{"formula": "Pd2Zr3Hf", "sg": "P4mm", "xc": "r2SCAN+SOC", "density of states within about 0.2 eV of the Fermi level [states/eV per atom]": 0.644}
{"formula": "AlZnSc2", "sg": "P4/mmm", "xc": "r2SCAN meta-GGA", "density of states within about 0.2 eV of the Fermi level [states/eV per atom]": 0.566, "mean Fermi velocity [10⁵ m/s]": 3.839}
{"formula": "VSnGe2", "sg": "Pmc21", "case": "fixed SnSiGe2 cell", "xc": "r2SCAN meta-GGA", "density of states within about 0.2 eV of the Fermi level [states/eV per atom]": 0.631, "spin polarisation near the Fermi level [%]": 14.33, "largest spin moment on one atom [μB]": 1.620}
{"formula": "NiCoLaP2", "sg": "I-4m2", "case": "+2% equibiaxial strain in (001), other strain components zero", "xc": "r2SCAN meta-GGA", "density of states within about 0.2 eV of the Fermi level [states/eV per atom]": 0.437, "spin polarisation near the Fermi level [%]": 4.72, "largest spin moment on one atom [μB]": 1.311, "energy relative to the unstrained cell [meV/atom]": 11.20, "mean in-plane stress, positive in tension [GPa]": 5.346}
{"formula": "MnCrB2", "sg": "Amm2", "case": "on the lattice of WCrB2", "xc": "DFT (PBEsol)", "density of states within about 0.2 eV of the Fermi level [states/eV per atom]": 0.703, "mean Fermi velocity [10⁵ m/s]": 2.415, "spin polarisation near the Fermi level [%]": 21.43, "largest spin moment on one atom [μB]": 2.115}
{"formula": "V4NbSi4", "sg": "I4/m", "xc": "DFT-LDA", "density of states within about 0.2 eV of the Fermi level [states/eV per atom]": 0.886}
{"formula": "BaCu2Ni", "sg": "R3m", "case": "on the lattice of BaIr2Ni", "xc": "HSE06 hybrid DFT", "density of states within about 0.2 eV of the Fermi level [states/eV per atom]": 0.411, "mean Fermi velocity [10⁵ m/s]": 6.194}
{"formula": "NiFe2Mn", "sg": "R-3m", "xc": "DFT (PBEsol)", "remark": "doubtful", "density of states within about 0.2 eV of the Fermi level [states/eV per atom]": 1.291, "mean Fermi velocity [10⁵ m/s]": 2.922, "spin polarisation near the Fermi level [%]": -8.53, "shear modulus (Hill average) [GPa]": 136.1, "Young's modulus (Hill average) [GPa]": 338.6, "elastic constant C11 [GPa]": 450.8}
{"formula": "Pt2Ti", "sg": "Immm", "xc": "r2SCAN+SOC", "density of states within about 0.2 eV of the Fermi level [states/eV per atom]": 0.573, "mean Fermi velocity [10⁵ m/s]": 4.315}
{"formula": "GaAuPdHf", "sg": "F-43m", "xc": "r2SCAN+rVV10", "density of states within about 0.2 eV of the Fermi level [states/eV per atom]": 0.377, "mean Fermi velocity [10⁵ m/s]": 6.831}
{"formula": "In4BAs4Sb", "sg": "R3m", "xc": "DFT (PBEsol)", "density of states within about 0.2 eV of the Fermi level [states/eV per atom]": 0.089}
{"formula": "Zr3S5Te", "sg": "P3m1", "case": "at 6 GPa", "xc": "HSE06+D3(BJ)", "density of states within about 0.2 eV of the Fermi level [states/eV per atom]": 0.167}
{"formula": "Heusler GaRu2Nb", "case": "fixed NbRu2Al cell", "xc": "DFT (PBEsol)", "density of states within about 0.2 eV of the Fermi level [states/eV per atom]": 0.073, "Drude plasma energy (mean over directions) [eV]": 1.765, "resistivity times mean free path, ρλ (mean over directions) [10⁻¹⁶ Ω m²]": 79.34}
{"formula": "Ca2ZnAl3", "sg": "R-3m", "xc": "DFT-LDA", "density of states within about 0.2 eV of the Fermi level [states/eV per atom]": 0.533}
{"formula": "BaWAs3", "sg": "C2/m", "xc": "TPSS", "density of states within about 0.2 eV of the Fermi level [states/eV per atom]": 0.394}
{"formula": "ZnNi4Zr", "sg": "F-43m", "xc": "MS-B86bl", "density of states within about 0.2 eV of the Fermi level [states/eV per atom]": 0.627}
{"formula": "CoHf4Si", "sg": "I422", "xc": "DFT (PBEsol)", "density of states within about 0.2 eV of the Fermi level [states/eV per atom]": 1.053, "shear modulus (Hill average) [GPa]": 40.75, "Young's modulus (Hill average) [GPa]": 111.6, "elastic constant C11 [GPa]": 207.9, "elastic constant C12 [GPa]": 120.7, "elastic constant C13 [GPa]": 120.0}
{"formula": "Fe4Cs2Se3S", "sg": "Amm2", "xc": "DFT (PBEsol)", "density of states within about 0.2 eV of the Fermi level [states/eV per atom]": 0.406, "shear modulus (Hill average) [GPa]": 43.21, "Young's modulus (Hill average) [GPa]": 105.0, "Poisson's ratio (Hill average)": 0.215, "longitudinal speed of sound in a polycrystal [km/s]": 4.355, "transverse speed of sound in a polycrystal [km/s]": 2.623}
{"formula": "PtH2Br2", "sg": "Cmmm", "xc": "TASK", "density of states within about 0.2 eV of the Fermi level [states/eV per atom]": 0.147}
{"formula": "GaAlNi", "sg": "Amm2", "case": "fixed NiZnGa cell", "xc": "HSE06 hybrid DFT", "remark": "doubtful: the k-mesh, or the interpolation on it, may be too coarse", "density of states within about 0.2 eV of the Fermi level [states/eV per atom]": 0.303}
{"formula": "InNb3", "sg": "P63/mmc", "xc": "DFT (PBEsol)", "density of states within about 0.2 eV of the Fermi level [states/eV per atom]": 1.330}
{"formula": "Au3Nb2Ta", "sg": "P4/mmm", "xc": "SG4", "density of states within about 0.2 eV of the Fermi level [states/eV per atom]": 0.794}
{"formula": "beta-MoB", "sg": "Cmcm", "case": "-1.6% isotropic strain within the (001) plane", "xc": "r2SCAN meta-GGA", "density of states within about 0.2 eV of the Fermi level [states/eV per atom]": 0.400, "mean Fermi velocity [10⁵ m/s]": 6.375, "energy relative to the unstrained cell [meV/atom]": 10.55, "mean in-plane stress, positive in tension [GPa]": -10.60}
{"formula": "AgFrF5", "sg": "C2/m", "case": "+2% equibiaxial strain in (010), other strain components zero", "xc": "r2SCAN+SOC", "density of states within about 0.2 eV of the Fermi level [states/eV per atom]": 0.075}
{"formula": "Pd3PtSr2", "sg": "R-3m", "case": "-0.8% isotropic strain within the (10-10) plane", "xc": "HSE06 hybrid DFT", "density of states within about 0.2 eV of the Fermi level [states/eV per atom]": 0.301, "energy relative to the unstrained cell [meV/atom]": 1.323, "mean in-plane stress, positive in tension [GPa]": -1.276}
{"formula": "HgPtTi", "sg": "P4/nmm", "case": "applied [100]–[001] shear of +3.6%", "xc": "HISS", "density of states within about 0.2 eV of the Fermi level [states/eV per atom]": 0.451, "energy relative to the unstrained cell [meV/atom]": 2.844, "shear stress [GPa]": 1.363}
{"formula": "TaHf2Se3Te3", "sg": "P3m1", "case": "-4.5% isotropic strain within the (0001) plane", "xc": "r2SCAN+D3(BJ)", "remark": "doubtful", "density of states within about 0.2 eV of the Fermi level [states/eV per atom]": 0.411}
{"formula": "Hf3Sb2", "sg": "R-3m", "xc": "r2SCAN+SOC", "density of states within about 0.2 eV of the Fermi level [states/eV per atom]": 0.722}
{"formula": "GeSc2STe3", "sg": "R3m", "case": "-1% isotropic strain within the (0001) plane", "xc": "rVV10", "density of states within about 0.2 eV of the Fermi level [states/eV per atom]": 0.270, "energy relative to the unstrained cell [meV/atom]": 1.655, "mean in-plane stress, positive in tension [GPa]": -0.991}
{"formula": "Y2IrNi3", "sg": "R-3m", "xc": "AM05", "density of states within about 0.2 eV of the Fermi level [states/eV per atom]": 0.906}
{"formula": "AuGeAs", "sg": "P3m1", "xc": "LDA+SOC", "density of states within about 0.2 eV of the Fermi level [states/eV per atom]": 0.449, "mean Fermi velocity [10⁵ m/s]": 9.788}
{"formula": "AlGaNbTi", "sg": "Pmmm", "case": "+2% isotropic strain within the (100) plane", "xc": "vdW-DF3-opt2", "density of states within about 0.2 eV of the Fermi level [states/eV per atom]": 0.516, "mean Fermi velocity [10⁵ m/s]": 5.139, "energy relative to the unstrained cell [meV/atom]": 4.153, "mean in-plane stress, positive in tension [GPa]": 2.392}